Relaxed structures from a DFT study of interstitial Nb inside the layer in free-standing monolayer 2H-MoS2

They can include metastable forms and reference structures, such as a clean host or a free molecule. Learned potentials proposed many of the starting structures, and made any amorphous part.

A slab (Mo36NbS72, charge +2, net moment 3 μB), relaxed in r2SCAN+rVV10:
109
Lattice="19.0338 0 0 -9.5169 16.4837 0 0 0 19" pbc="T T F"
S 0.001 2.175 7.749
S -7.632 15.395 7.751
S 7.636 15.397 7.751
S 3.183 1.836 7.93
S 6.356 1.844 7.88
S 9.518 1.84 7.872
S 12.68 1.844 7.879
S 15.854 1.837 7.929
S -1.616 4.637 7.894
S 1.619 4.636 7.894
S 4.776 4.581 7.879
S 7.938 4.582 7.872
S 11.099 4.582 7.872
S 14.26 4.581 7.879
S -3.179 7.34 7.869
S 0.002 7.344 7.869
S 3.183 7.34 7.869
S 6.353 7.322 7.872
S 9.518 7.32 7.873
S 12.684 7.322 7.872
S -4.749 10.059 7.87
S -1.583 10.075 7.866
S 1.586 10.075 7.865
S 4.753 10.059 7.869
S 7.938 10.058 7.88
S 11.099 10.058 7.88
S -6.309 12.764 7.896
S -3.156 12.812 7.87
S 0.002 12.819 7.866
S 3.159 12.812 7.87
S 6.312 12.765 7.896
S 9.519 12.81 7.93
S -4.691 15.566 7.896
S -1.569 15.568 7.87
S 1.572 15.569 7.869
S 4.695 15.567 7.895
Mo 0.003 0.001 8.358
Mo 6.388 0.009 9.439
Mo 9.518 0.005 9.43
Mo 12.649 0.009 9.438
Mo 4.78 2.759 9.45
Mo 7.94 2.755 9.434
Mo 11.096 2.755 9.434
Mo 14.256 2.759 9.449
Mo 0.001 5.537 9.443
Mo 3.202 5.526 9.438
Mo 6.357 5.498 9.434
Mo 9.518 5.495 9.432
Mo 12.68 5.498 9.434
Mo 15.834 5.526 9.437
Mo 4.764 8.239 9.43
Mo 7.935 8.231 9.434
Mo 11.102 8.231 9.434
Mo 14.272 8.239 9.43
Mo -1.587 8.252 9.428
Mo 1.59 8.252 9.428
Mo 6.333 10.949 9.438
Mo 12.704 10.949 9.439
Mo -3.163 10.982 9.429
Mo 0.002 10.989 9.425
Mo 3.166 10.982 9.429
Mo -4.72 13.715 9.444
Mo -1.575 13.733 9.429
Mo 1.578 13.733 9.429
Mo 4.724 13.716 9.444
Mo -1.602 2.827 9.471
Mo 1.604 2.827 9.472
Mo 9.518 10.965 9.451
Mo -7.869 13.682 9.473
Mo 7.873 13.682 9.473
Mo -6.266 16.459 9.473
Mo 6.269 16.46 9.472
Nb 0.003 0.001 10.764
S 3.199 1.846 11.003
S 6.37 1.843 11.001
S 9.518 1.837 10.992
S 12.666 1.843 11.001
S 15.837 1.847 11.002
S 4.782 4.594 11.001
S 7.94 4.584 10.993
S 11.096 4.584 10.993
S 14.255 4.594 11.001
S -1.625 4.67 11.002
S 1.628 4.67 11.002
S 6.35 7.323 10.992
S 9.518 7.317 10.993
S 12.686 7.323 10.992
S -3.179 7.35 10.993
S 0.002 7.359 10.995
S 3.182 7.35 10.993
S 7.93 10.046 11.002
S 11.107 10.046 11.002
S -4.74 10.054 10.994
S -1.579 10.076 10.987
S 1.583 10.076 10.987
S 4.744 10.054 10.993
S -6.284 12.74 11.004
S 6.288 12.741 11.003
S -3.142 12.804 10.997
S 0.002 12.815 10.988
S 3.146 12.804 10.996
S 9.518 12.791 11.004
S -4.658 15.558 11.004
S -1.559 15.564 10.994
S 1.563 15.564 10.993
S 4.661 15.558 11.003
S 0.001 2.26 11.249
S 7.563 15.356 11.249
S -7.559 15.354 11.251

A slab (Mo36NbS72, charge +2, net moment 1 μB), relaxed in r2SCAN+rVV10:
109
Lattice="19.0338 0 0 -9.5169 16.4837 0 0 0 19" pbc="T T F"
S 0.002 2.167 7.804
S -7.634 15.398 7.8
S 7.599 15.376 7.759
S 3.195 1.843 7.923
S 6.366 1.847 7.884
S 9.524 1.844 7.878
S 12.685 1.848 7.887
S 15.861 1.827 7.942
S -1.615 4.649 7.901
S 1.627 4.647 7.903
S 4.783 4.588 7.885
S 7.945 4.587 7.879
S 11.104 4.585 7.882
S 14.264 4.581 7.89
S -3.179 7.342 7.88
S 0.002 7.348 7.876
S 3.185 7.345 7.873
S 6.359 7.325 7.879
S 9.523 7.324 7.883
S 12.686 7.324 7.883
S -4.747 10.058 7.88
S -1.583 10.074 7.873
S 1.583 10.073 7.871
S 4.748 10.055 7.873
S 7.944 10.062 7.887
S 11.1 10.063 7.89
S 6.291 12.748 7.895
S -6.296 12.759 7.9
S -3.15 12.81 7.876
S -0.001 12.816 7.871
S 3.148 12.806 7.872
S 9.514 12.824 7.944
S -4.677 15.568 7.903
S -1.562 15.568 7.872
S 1.565 15.567 7.873
S 4.669 15.558 7.895
Mo 9.489 16.463 8.375
Mo 6.401 0.01 9.442
Mo 9.519 0.007 9.435
Mo 12.64 0.008 9.442
Mo 7.947 2.76 9.44
Mo 11.101 2.757 9.442
Mo 0.004 5.545 9.45
Mo 3.209 5.536 9.443
Mo 6.364 5.501 9.44
Mo 9.523 5.498 9.441
Mo 12.684 5.499 9.445
Mo 15.837 5.528 9.448
Mo 4.766 8.239 9.436
Mo 7.939 8.235 9.442
Mo 11.105 8.235 9.445
Mo 14.274 8.24 9.441
Mo -1.585 8.254 9.438
Mo 1.591 8.253 9.435
Mo 6.328 10.943 9.442
Mo 12.707 10.95 9.448
Mo -3.16 10.982 9.438
Mo 0.001 10.988 9.432
Mo 3.161 10.979 9.434
Mo -4.711 13.712 9.449
Mo -1.572 13.734 9.435
Mo 1.572 13.731 9.433
Mo 4.707 13.706 9.446
Mo -1.586 2.842 9.479
Mo 1.62 2.826 9.474
Mo 4.786 2.762 9.451
Mo 14.263 2.758 9.458
Mo 9.521 10.974 9.458
Mo -7.844 13.689 9.479
Mo 7.833 13.684 9.474
Mo 6.25 16.427 9.474
Mo -6.256 16.472 9.473
Nb 9.483 16.459 10.725
S 6.377 1.846 11.004
S 9.522 1.839 10.999
S 12.671 1.843 11.008
S 15.847 1.831 11.002
S 3.213 1.853 11.008
S 4.788 4.598 11.004
S 7.945 4.586 11.001
S 11.1 4.585 11.003
S 14.259 4.591 11.011
S -1.62 4.68 11.013
S 1.637 4.676 11.003
S 6.354 7.326 10.999
S 9.521 7.32 11.003
S 12.688 7.325 11.004
S -3.177 7.351 11.004
S 0.005 7.362 11.005
S 3.186 7.353 11.001
S -4.738 10.055 11.004
S -1.578 10.077 10.997
S 1.581 10.075 10.995
S 4.74 10.051 11
S 7.932 10.052 11.008
S 11.107 10.053 11.012
S -6.271 12.739 11.013
S 6.267 12.725 11.008
S -3.137 12.805 11.004
S 0 12.814 10.995
S 3.136 12.799 11.002
S 9.511 12.811 11.002
S 4.636 15.549 11.007
S -4.646 15.562 11.002
S -1.555 15.564 11.001
S 1.557 15.562 10.999
S 0.011 2.245 11.208
S 7.52 15.332 11.241
S -7.561 15.367 11.21

A slab (Mo36NbS72, net moment 1 μB), relaxed in r2SCAN+rVV10:
109
Lattice="19.0338 0 0 -9.5169 16.4837 0 0 0 19" pbc="T T F"
S -0.003 2.179 7.766
S -7.629 15.389 7.765
S 7.631 15.394 7.762
S 3.164 1.825 7.938
S 6.347 1.838 7.883
S 9.516 1.837 7.875
S 12.685 1.838 7.882
S 15.868 1.827 7.938
S 1.614 4.65 7.893
S 4.766 4.576 7.883
S 7.933 4.579 7.876
S 11.099 4.58 7.876
S 14.267 4.578 7.883
S -1.615 4.652 7.893
S -3.179 7.345 7.866
S 3.179 7.345 7.866
S 6.35 7.321 7.875
S 9.517 7.321 7.876
S 12.683 7.322 7.875
S 0 7.354 7.865
S -4.745 10.057 7.867
S -1.581 10.075 7.861
S 1.582 10.075 7.861
S 4.745 10.058 7.866
S 7.936 10.065 7.883
S 11.098 10.065 7.883
S -6.295 12.758 7.894
S -3.148 12.806 7.865
S 0.001 12.815 7.861
S 3.149 12.806 7.865
S 6.297 12.76 7.894
S 9.518 12.828 7.939
S -4.683 15.555 7.894
S -1.566 15.563 7.867
S 1.567 15.563 7.867
S 4.684 15.556 7.894
Mo 0.002 -0.001 8.421
Mo 9.517 -0.001 9.428
Mo 4.766 2.751 9.449
Mo 7.935 2.751 9.434
Mo 11.098 2.752 9.434
Mo 14.265 2.752 9.448
Mo -3.196 5.538 9.436
Mo 3.195 5.537 9.435
Mo 6.351 5.495 9.434
Mo 9.516 5.493 9.433
Mo 12.682 5.495 9.434
Mo 0 5.556 9.44
Mo -4.758 8.241 9.428
Mo 4.758 8.241 9.428
Mo 7.932 8.234 9.434
Mo 11.101 8.234 9.434
Mo -1.586 8.259 9.425
Mo 1.587 8.259 9.425
Mo -6.318 10.946 9.436
Mo 6.32 10.947 9.436
Mo -3.157 10.979 9.426
Mo 0.001 10.988 9.421
Mo 3.158 10.98 9.425
Mo 9.517 10.977 9.449
Mo -4.704 13.704 9.441
Mo -1.571 13.727 9.426
Mo 1.572 13.727 9.425
Mo 4.705 13.705 9.44
Mo -3.124 16.48 9.436
Mo 3.124 16.482 9.436
Mo -1.587 2.847 9.47
Mo 1.584 2.845 9.469
Mo -7.843 13.685 9.47
Mo 7.846 13.689 9.47
Mo -6.261 16.432 9.47
Mo 6.262 16.433 9.469
Nb 0.003 0 10.675
S 3.177 1.834 10.989
S 6.36 1.835 10.996
S 9.517 1.833 10.988
S 12.672 1.836 10.996
S 15.854 1.836 10.989
S 4.77 4.589 10.996
S 7.935 4.58 10.991
S 11.098 4.581 10.99
S 14.262 4.59 10.996
S -1.623 4.686 10.999
S 1.622 4.684 10.998
S 6.346 7.324 10.988
S 9.517 7.319 10.99
S 12.687 7.324 10.988
S -3.178 7.356 10.991
S 0 7.369 10.993
S 3.177 7.355 10.991
S -4.735 10.052 10.991
S -1.578 10.077 10.985
S 1.579 10.077 10.985
S 4.736 10.053 10.991
S 7.926 10.055 10.996
S 11.107 10.055 10.996
S -6.269 12.734 11
S 6.272 12.736 10.998
S -3.134 12.798 10.994
S 0.001 12.811 10.985
S 3.135 12.798 10.994
S 9.517 12.811 10.989
S -4.649 15.545 10.999
S 4.65 15.546 10.998
S -1.557 15.557 10.991
S 1.558 15.557 10.991
S -0.002 2.271 11.235
S -7.551 15.344 11.238
S 7.553 15.349 11.238

A slab (Mo36NbS72, net moment 1 μB), relaxed in r2SCAN+rVV10:
109
Lattice="19.0338 0 0 -9.5169 16.4837 0 0 0 19" pbc="T T F"
S -0.221 2.489 7.628
S -7.471 15.046 7.629
S 3.014 1.739 7.838
Mo 0.807 0.466 7.899
S 6.334 1.801 7.946
S 4.728 4.583 7.946
S 9.521 1.826 8.013
S 7.928 4.576 7.996
S 1.552 4.751 7.956
S 6.342 7.332 8.013
S 3.166 7.383 8.012
S 4.774 10.097 8.031
S 3.21 12.842 8.045
S -4.626 15.451 7.956
S -1.54 15.533 8.012
S 1.616 15.568 8.031
S 12.683 1.851 8.055
S 15.821 1.87 8.075
S 11.099 4.586 8.062
S 14.247 4.616 8.103
S -1.7 4.75 8.083
S 9.522 7.318 8.062
S 12.69 7.325 8.117
S -3.196 7.373 8.121
S -0.028 7.407 8.061
S -4.729 10.028 8.121
S 11.122 10.028 8.103
S -1.574 10.079 8.096
S 1.597 10.104 8.053
S 7.945 10.057 8.055
S -6.252 12.635 8.083
S -3.116 12.755 8.061
S 0.033 12.813 8.053
S 9.531 12.765 8.075
S 6.404 12.852 8.069
S 4.816 15.603 8.069
S 8.173 15.707 8.203
Mo 4.691 2.707 9.442
Mo 1.457 2.889 9.408
Mo -6.286 16.3 9.409
Mo 7.895 2.732 9.532
Mo 3.165 5.522 9.531
Mo 6.314 5.47 9.532
Mo -3.151 16.462 9.531
Mo 12.694 0.012 9.598
Mo 11.075 2.746 9.6
Mo 14.244 2.77 9.635
Mo 17.366 2.882 9.588
Mo 9.487 5.476 9.597
Mo -0.019 5.581 9.597
Mo 7.917 8.217 9.6
Mo 1.594 8.276 9.604
Mo 4.762 8.251 9.573
Mo 9.522 10.949 9.635
Mo 0.027 11.004 9.631
Mo 3.197 11.007 9.6
Mo 6.358 10.986 9.598
Mo 11.18 13.597 9.588
Mo -4.693 13.675 9.597
Mo -1.552 13.725 9.604
Mo 1.614 13.747 9.6
Mo 4.794 13.756 9.607
Mo 0.01 16.481 9.573
Mo 15.883 0.057 9.651
Mo 12.657 5.493 9.657
Mo 15.811 5.566 9.681
Mo 11.087 8.213 9.657
Mo 14.272 8.239 9.694
Mo -1.583 8.274 9.665
Mo 12.726 10.909 9.681
Mo -3.142 10.974 9.665
Mo 7.991 13.725 9.651
Nb 0.031 0.017 10.109
S 3.06 1.766 10.897
S 6.254 1.835 11.045
S 4.716 4.498 11.046
S 9.462 1.829 11.123
S 7.869 4.543 11.108
S 1.596 4.609 11.087
S 3.189 7.321 11.126
S 6.316 7.279 11.123
S 4.773 10.069 11.147
S -4.726 15.56 11.087
S -1.582 15.584 11.126
S 1.59 15.582 11.147
S 12.652 1.83 11.167
S 15.846 1.886 11.179
S -0.023 2.108 11.194
S 11.046 4.557 11.176
S 14.233 4.582 11.219
S -1.607 4.667 11.186
S 9.47 7.287 11.176
S 12.658 7.307 11.23
S 0.03 7.364 11.19
S 7.912 10.04 11.167
S 11.086 10.033 11.219
S -1.542 10.098 11.219
S 1.626 10.093 11.172
S -6.277 12.757 11.186
S -3.123 12.826 11.19
S 0.038 12.843 11.172
S 3.205 12.838 11.156
S 6.363 12.804 11.161
S 9.557 12.779 11.179
S -7.702 15.408 11.195
S 4.754 15.591 11.161
S -3.168 7.364 11.252
S -4.723 10.057 11.252
S 7.769 15.473 11.372

A slab (Mo36NbS72, charge +1, net moment 2 μB), relaxed in r2SCAN+rVV10:
109
Lattice="19.0338 0 0 -9.5169 16.4837 0 0 0 19" pbc="T T F"
S -0.017 2.205 7.746
S -7.614 15.365 7.743
S 7.682 15.423 7.775
S 6.338 1.838 7.886
S 9.511 1.837 7.878
S 12.678 1.843 7.883
S 15.855 1.849 7.927
S 4.761 4.569 7.886
S 7.927 4.576 7.88
S 11.092 4.579 7.877
S 14.258 4.585 7.882
S -1.624 4.661 7.896
S 1.608 4.655 7.89
S 3.182 7.345 7.873
S 6.348 7.317 7.878
S 9.513 7.316 7.877
S 12.681 7.321 7.875
S -3.179 7.351 7.867
S 0.003 7.359 7.868
S -4.74 10.054 7.867
S -1.574 10.08 7.865
S 1.593 10.082 7.867
S 4.757 10.065 7.872
S 7.936 10.057 7.883
S 11.1 10.054 7.883
S -6.292 12.746 7.896
S -3.142 12.806 7.869
S 0.012 12.821 7.867
S 3.169 12.818 7.871
S 6.326 12.777 7.9
S 9.53 12.805 7.928
S -4.681 15.547 7.89
S -1.564 15.566 7.873
S 1.579 15.57 7.872
S 4.713 15.573 7.9
S 3.145 1.815 7.952
Mo 0.058 0.032 8.384
Mo 6.385 -0.001 9.44
Mo 9.522 0.003 9.433
Mo 12.656 0.009 9.44
Mo 7.928 2.748 9.439
Mo 11.092 2.753 9.437
Mo 14.255 2.76 9.449
Mo 3.192 5.529 9.44
Mo 6.345 5.491 9.439
Mo 9.511 5.49 9.436
Mo 12.675 5.497 9.436
Mo 15.83 5.545 9.437
Mo -0.001 5.558 9.443
Mo -4.76 8.241 9.43
Mo 4.764 8.243 9.433
Mo 7.931 8.228 9.437
Mo 11.099 8.227 9.436
Mo -1.585 8.261 9.428
Mo 1.591 8.263 9.43
Mo 12.717 10.936 9.438
Mo -3.154 10.98 9.429
Mo 0.009 10.994 9.426
Mo 3.172 10.989 9.43
Mo 6.336 10.955 9.44
Mo 9.519 10.964 9.45
Mo -4.703 13.702 9.443
Mo -1.565 13.729 9.43
Mo 1.587 13.736 9.43
Mo 4.732 13.72 9.444
Mo 4.758 2.746 9.455
Mo -1.615 2.851 9.471
Mo 1.558 2.861 9.473
Mo -7.854 13.66 9.471
Mo 7.896 13.697 9.471
Mo -6.261 16.401 9.473
Mo 6.294 16.473 9.471
Nb 0.065 0.036 10.711
S 3.154 1.82 10.988
S 6.352 1.834 11.003
S 9.512 1.833 10.994
S 12.667 1.842 11.001
S 15.839 1.859 11.001
S 4.765 4.583 11.003
S 7.93 4.577 10.996
S 11.092 4.581 10.995
S 14.254 4.598 10.999
S -1.634 4.694 11
S 1.615 4.689 11.008
S 6.345 7.32 10.994
S 9.514 7.314 10.995
S 12.685 7.323 10.991
S -3.179 7.36 10.995
S 0.002 7.374 10.997
S 3.181 7.355 10.994
S -4.732 10.049 10.995
S 7.929 10.047 11.002
S 11.109 10.044 10.999
S -1.572 10.081 10.988
S 1.589 10.084 10.989
S 4.749 10.061 10.995
S -6.268 12.721 11
S -3.129 12.797 10.997
S 0.012 12.817 10.989
S 3.156 12.811 10.997
S 6.304 12.756 10.999
S 9.53 12.786 11.001
S -4.648 15.537 11.009
S -1.556 15.56 10.994
S 1.571 15.565 10.995
S 4.683 15.564 10.998
S 7.614 15.384 11.222
S -0.021 2.294 11.254
S -7.539 15.317 11.257

A slab (Mo36NbS72, charge +1), relaxed in r2SCAN+rVV10:
109
Lattice="19.0338 0 0 -9.5169 16.4837 0 0 0 19" pbc="T T F"
S -0.005 2.183 7.802
S -7.626 15.386 7.8
S 7.614 15.384 7.788
S 3.167 1.828 7.934
S 6.349 1.84 7.88
S 9.514 1.838 7.872
S 12.679 1.84 7.88
S 15.862 1.827 7.935
S 4.768 4.578 7.881
S 7.933 4.579 7.873
S 11.095 4.579 7.874
S 14.259 4.577 7.881
S -1.625 4.66 7.893
S 1.617 4.659 7.893
S -3.185 7.345 7.865
S 3.178 7.345 7.865
S 6.349 7.319 7.873
S 9.514 7.318 7.874
S 12.678 7.319 7.873
S -0.003 7.354 7.865
S -4.747 10.052 7.865
S -1.585 10.073 7.861
S 1.579 10.073 7.861
S 4.741 10.052 7.865
S 7.934 10.059 7.88
S 11.094 10.059 7.881
S -6.292 12.745 7.892
S 6.286 12.746 7.892
S -3.149 12.803 7.864
S -0.003 12.813 7.861
S 3.142 12.802 7.863
S 9.514 12.822 7.936
S -4.673 15.554 7.893
S -1.566 15.562 7.864
S 1.56 15.562 7.864
S 4.666 15.553 7.892
Mo 9.508 16.476 8.42
Mo 6.397 0 9.435
Mo 9.514 0 9.427
Mo 12.631 0 9.435
Mo 4.768 2.752 9.447
Mo 7.934 2.752 9.433
Mo 11.094 2.752 9.434
Mo 14.26 2.751 9.448
Mo 3.199 5.538 9.435
Mo 6.351 5.494 9.433
Mo 9.514 5.492 9.432
Mo 12.676 5.494 9.434
Mo 15.828 5.538 9.436
Mo -0.003 5.558 9.44
Mo 4.758 8.238 9.428
Mo 7.931 8.23 9.434
Mo 11.097 8.23 9.434
Mo 14.269 8.238 9.428
Mo -1.591 8.256 9.426
Mo 1.585 8.256 9.425
Mo 6.317 10.937 9.435
Mo 12.711 10.937 9.436
Mo -3.161 10.977 9.425
Mo -0.003 10.986 9.421
Mo 3.155 10.977 9.425
Mo 9.513 10.973 9.448
Mo -4.704 13.7 9.44
Mo -1.574 13.726 9.425
Mo 1.568 13.726 9.425
Mo 4.697 13.7 9.439
Mo -1.59 2.854 9.47
Mo 1.585 2.851 9.469
Mo -7.838 13.679 9.469
Mo 7.833 13.683 9.468
Mo -6.255 16.429 9.469
Mo 6.25 16.425 9.468
Nb 9.508 16.476 10.68
S 3.183 1.836 10.991
S 6.362 1.837 10.996
S 9.514 1.833 10.989
S 12.666 1.837 10.997
S 15.847 1.835 10.99
S 4.773 4.59 10.997
S 7.934 4.58 10.992
S 11.093 4.58 10.992
S 14.255 4.589 10.997
S -1.632 4.694 10.999
S 1.626 4.692 10.998
S 6.345 7.321 10.989
S 9.514 7.316 10.992
S 12.682 7.321 10.99
S -3.184 7.356 10.993
S -0.003 7.369 10.995
S 3.178 7.355 10.992
S -4.738 10.047 10.993
S 4.732 10.048 10.992
S 7.925 10.049 10.997
S 11.102 10.049 10.997
S -1.582 10.075 10.986
S 1.575 10.075 10.986
S -6.266 12.722 10.999
S 6.261 12.723 10.997
S -3.135 12.795 10.995
S -0.003 12.809 10.985
S 3.129 12.795 10.995
S 9.514 12.806 10.99
S -4.639 15.544 10.998
S 4.633 15.543 10.997
S -1.557 15.557 10.992
S 1.552 15.556 10.991
S -0.003 2.272 11.202
S -7.548 15.342 11.203
S 7.536 15.339 11.212

A slab (Mo36NbS72, charge +2, net moment 3 μB), relaxed in HSE06:
109
Lattice="18.902 0 0 -9.451 16.3696 0 0 0 19" pbc="T T F"
S 0.001 2.169 7.753
S -7.572 15.286 7.753
S 7.575 15.286 7.753
S 3.163 1.826 7.938
S 6.313 1.832 7.889
S 9.452 1.827 7.883
S 12.591 1.832 7.889
S 15.741 1.826 7.937
S -1.605 4.604 7.904
S 1.608 4.604 7.904
S 4.743 4.551 7.889
S 7.882 4.551 7.883
S 11.022 4.551 7.883
S 14.161 4.551 7.889
S -3.157 7.29 7.879
S 0.001 7.293 7.879
S 3.16 7.29 7.879
S 6.308 7.272 7.883
S 9.452 7.269 7.883
S 12.596 7.272 7.883
S -4.716 9.99 7.879
S -1.572 10.005 7.876
S 1.574 10.005 7.876
S 4.719 9.99 7.879
S 7.882 9.988 7.889
S 11.022 9.988 7.889
S -6.266 12.677 7.904
S -3.134 12.724 7.879
S 0.001 12.73 7.876
S 3.137 12.724 7.879
S 6.269 12.677 7.904
S 9.452 12.719 7.937
S -4.66 15.459 7.904
S -1.558 15.461 7.879
S 1.56 15.461 7.879
S 4.662 15.46 7.904
Mo 0.002 0.001 8.364
Mo 6.343 0.008 9.439
Mo 9.452 0.004 9.432
Mo 12.561 0.008 9.439
Mo 7.885 2.736 9.436
Mo 11.019 2.736 9.436
Mo 0.001 5.499 9.444
Mo 3.179 5.489 9.439
Mo 6.312 5.46 9.436
Mo 9.452 5.457 9.434
Mo 12.592 5.46 9.436
Mo 15.725 5.489 9.439
Mo -1.576 8.195 9.43
Mo 1.578 8.195 9.43
Mo 4.73 8.183 9.432
Mo 7.88 8.174 9.436
Mo 11.024 8.174 9.436
Mo 14.174 8.183 9.432
Mo -3.141 10.907 9.43
Mo 0.001 10.913 9.427
Mo 3.144 10.907 9.43
Mo 6.288 10.874 9.439
Mo 12.616 10.874 9.439
Mo -4.688 13.621 9.444
Mo -1.565 13.638 9.43
Mo 1.567 13.638 9.43
Mo 4.69 13.621 9.444
Mo 4.747 2.741 9.45
Mo 14.157 2.741 9.45
Mo -1.59 2.806 9.471
Mo 1.592 2.805 9.471
Mo 9.452 10.889 9.45
Mo -7.816 13.589 9.471
Mo 7.819 13.589 9.471
Mo -6.225 16.346 9.471
Mo 6.227 16.346 9.471
Nb 0.002 0.001 10.767
S 3.179 1.835 10.994
S 6.326 1.83 10.995
S 9.452 1.824 10.985
S 12.578 1.83 10.995
S 15.725 1.836 10.993
S -1.614 4.637 10.995
S 1.616 4.636 10.995
S 4.748 4.563 10.995
S 7.885 4.552 10.987
S 11.019 4.552 10.987
S 14.156 4.563 10.995
S -3.157 7.299 10.987
S 0.001 7.308 10.99
S 3.159 7.299 10.987
S 6.305 7.274 10.985
S 9.452 7.267 10.987
S 12.599 7.274 10.985
S -4.708 9.985 10.987
S -1.569 10.007 10.981
S 1.571 10.007 10.981
S 4.71 9.985 10.987
S 7.874 9.977 10.995
S 11.03 9.977 10.995
S -6.242 12.653 10.995
S -3.122 12.716 10.99
S 0.001 12.727 10.981
S 3.124 12.716 10.99
S 6.245 12.654 10.995
S 9.452 12.7 10.994
S -4.628 15.45 10.995
S -1.55 15.456 10.987
S 1.552 15.456 10.987
S 4.63 15.45 10.995
S 0.001 2.251 11.247
S -7.501 15.244 11.247
S 7.504 15.245 11.246

A slab (Mo36NbS72, charge +2, net moment 1 μB), relaxed in HSE06:
109
Lattice="18.902 0 0 -9.451 16.3696 0 0 0 19" pbc="T T F"
S -0.001 2.157 7.796
S -7.581 15.289 7.794
S 7.539 15.266 7.759
S 3.171 1.831 7.929
S 6.318 1.833 7.888
S 9.454 1.828 7.882
S 12.593 1.833 7.891
S 15.745 1.815 7.947
S 14.162 4.548 7.894
S -1.607 4.612 7.906
S 1.611 4.61 7.907
S 4.746 4.555 7.888
S 7.886 4.553 7.883
S 11.024 4.552 7.886
S -3.16 7.289 7.884
S -0.002 7.294 7.88
S 3.158 7.291 7.876
S 6.311 7.273 7.882
S 9.454 7.271 7.886
S 12.595 7.272 7.887
S -4.719 9.988 7.883
S -1.576 10.002 7.877
S 1.568 10.001 7.874
S 4.712 9.984 7.877
S 7.884 9.99 7.891
S 11.02 9.991 7.894
S -6.26 12.671 7.905
S -3.135 12.72 7.88
S -0.005 12.726 7.874
S 3.123 12.716 7.875
S 6.248 12.661 7.9
S 9.444 12.729 7.947
S 4.638 15.449 7.9
S -4.652 15.459 7.907
S -1.557 15.459 7.876
S 1.552 15.458 7.876
Mo 9.421 16.35 8.38
Mo 6.35 0.008 9.438
Mo 9.449 0.004 9.43
Mo 12.551 0.005 9.438
Mo 4.751 2.743 9.447
Mo 7.888 2.739 9.435
Mo 11.021 2.736 9.437
Mo 0 5.504 9.446
Mo 3.182 5.495 9.438
Mo 6.316 5.462 9.435
Mo 9.454 5.458 9.436
Mo 12.593 5.459 9.441
Mo 15.725 5.488 9.444
Mo -1.578 8.195 9.433
Mo 1.576 8.194 9.43
Mo 4.728 8.181 9.431
Mo 7.88 8.176 9.438
Mo 11.024 8.176 9.441
Mo 14.172 8.182 9.437
Mo -3.142 10.905 9.433
Mo -0.003 10.911 9.427
Mo 3.136 10.902 9.429
Mo 6.28 10.867 9.438
Mo 12.615 10.874 9.444
Mo -4.684 13.617 9.446
Mo -1.566 13.637 9.43
Mo 1.558 13.634 9.429
Mo 4.672 13.61 9.442
Mo 14.16 2.737 9.454
Mo -1.578 2.817 9.476
Mo 1.605 2.804 9.471
Mo 9.451 10.894 9.454
Mo -7.798 13.594 9.476
Mo 7.781 13.588 9.471
Mo 6.207 16.315 9.471
Mo -6.219 16.357 9.471
Nb 9.414 16.346 10.727
S 3.191 1.841 10.997
S 6.33 1.831 10.992
S 9.453 1.823 10.985
S 12.578 1.827 10.995
S 15.73 1.82 10.992
S -1.612 4.644 11.001
S 1.622 4.641 10.992
S 4.751 4.566 10.992
S 7.886 4.553 10.988
S 11.02 4.551 10.99
S 14.157 4.559 10.999
S -3.159 7.299 10.991
S 0.001 7.309 10.992
S 3.159 7.3 10.988
S 6.306 7.274 10.985
S 9.451 7.268 10.99
S 12.597 7.273 10.991
S -4.709 9.984 10.991
S -1.571 10.006 10.984
S 1.566 10.004 10.981
S 4.703 9.98 10.986
S 7.872 9.98 10.996
S 11.027 9.981 10.999
S 6.222 12.637 10.995
S -6.234 12.651 11.001
S -3.12 12.715 10.992
S -0.004 12.724 10.981
S 3.111 12.709 10.989
S 9.442 12.714 10.991
S 4.603 15.439 10.995
S -4.619 15.453 10.991
S -1.549 15.455 10.988
S 1.543 15.452 10.986
S 0.008 2.237 11.21
S 7.46 15.22 11.241
S -7.507 15.257 11.212
